Calculated properties

Bi6TeO12 (space group R-3) was studied in DFT (r2SCAN), where its c13 equals 52.45 GPa, its c33 equals 212.1 GPa, its c44 equals 25.19 GPa, its Hill-averaged Poisson ratio equals 0.348, its longitudinal wave speed c_L in a polycrystal equals 3.590 km s⁻¹ and its polycrystalline shear wave velocity equals 1.733 km s⁻¹. Ni2CuSn (space group P4/mmm) was studied in DFT (r2SCAN), where its c13 equals 143.2 GPa, its c33 equals 217.1 GPa, its c44 equals 87.98 GPa, its Hill-averaged Poisson ratio equals 0.326, its longitudinal wave speed c_L in a polycrystal equals 5.155 km s⁻¹ and its polycrystalline shear wave velocity equals 2.621 km s⁻¹. NaScTe2 (space group P63/mmc) was studied in DFT (PBEsol), where its c13 equals 20.63 GPa, its c33 equals 58.75 GPa, its c44 equals 10.76 GPa, its Hill-averaged Poisson ratio equals 0.297, its longitudinal wave speed c_L in a polycrystal equals 3.501 km s⁻¹ and its polycrystalline shear wave velocity equals 1.881 km s⁻¹. Sn2LaTaO6 (space group R-3) was studied in DFT (r2SCAN), where its c13 equals 31.10 GPa, its c33 equals 113.4 GPa, its c44 equals 54.12 GPa, its Hill-averaged Poisson ratio equals 0.318, its longitudinal wave speed c_L in a polycrystal equals 3.967 km s⁻¹ and its polycrystalline shear wave velocity equals 2.051 km s⁻¹. Within DFT (PBEsol), MnCo2Fe9 (space group P4/mmm) (remark: doubtful) is found to have a c13 of 156.2 GPa, a c33 of 325.0 GPa, a c44 of 209.3 GPa, a maximum local spin moment of 1.956 Bohr magnetons, a Hill-averaged Poisson ratio of 0.222 and a longitudinal wave speed c_L in a polycrystal of 6.766 km s⁻¹. Within DFT (r2SCAN), Mg2LuSbO6 (space group R3) (on the lattice of Mg2ScSbO6) is found to have a c13 of 121.3 GPa, a c33 of 279.9 GPa, a c44 of 105.9 GPa, a Hill-averaged Poisson ratio of 0.287, a longitudinal wave speed c_L in a polycrystal of 6.870 km s⁻¹ and a polycrystalline shear wave velocity of 3.757 km s⁻¹. Within DFT (PBEsol), BaSrAl4O8 (space group P-31m) is found to have a c13 of 57.01 GPa, a c33 of 152.5 GPa, a c44 of 47.46 GPa, a Hill-averaged Poisson ratio of 0.292, a longitudinal wave speed c_L in a polycrystal of 6.494 km s⁻¹ and a polycrystalline shear wave velocity of 3.522 km s⁻¹. Sn3PtS7Te (space group R3m) was studied in DFT (PBEsol), where its c13 equals 24.91 GPa, its c33 equals 104.2 GPa, its c44 equals 27.00 GPa, its Hill-averaged Poisson ratio equals 0.249, its longitudinal wave speed c_L in a polycrystal equals 3.770 km s⁻¹ and its polycrystalline shear wave velocity equals 2.179 km s⁻¹. NaCrTe2 (space group R-3m) (with the lattice vectors of AgCrTe2) was studied in PET-OMat-S (machine-learned potential) (remark: doubtful: the result may have an error that comes from the set-up or the analysis), where its c13 equals 40.10 GPa. Within GFN1-xTB (tight binding), AlB4P3As2 (space group R3m) is found to have a c13 of 54.93 GPa, a c33 of 297.1 GPa, a c44 of 56.75 GPa, a Hill-averaged Poisson ratio of 0.237, an empirically estimated Vickers hardness of 12.19 GPa and a longitudinal wave speed c_L in a polycrystal of 7.975 km s⁻¹. IrPt (space group I4_1/amd) was studied in hybrid DFT (HSE06), where its c13 equals 245.3 GPa, its c33 equals 520.2 GPa, its c44 equals 165.8 GPa, its Hill-averaged Poisson ratio equals 0.303, its longitudinal wave speed c_L in a polycrystal equals 4.948 km s⁻¹ and its polycrystalline shear wave velocity equals 2.628 km s⁻¹. Within DFT (PBEsol), RbLaS2 (space group R-3m) is found to have a c13 of 24.09 GPa, a c33 of 61.07 GPa, a c44 of 21.94 GPa, a Hill-averaged Poisson ratio of 0.261, a longitudinal wave speed c_L in a polycrystal of 4.207 km s⁻¹ and a polycrystalline shear wave velocity of 2.392 km s⁻¹.